DFT results

Q: What does revTPSS give for a Si(010) slab [P2_1/m] (H-terminated 11.5 Å slab)?
A: The ionization potential (IP) is 4.91 eV.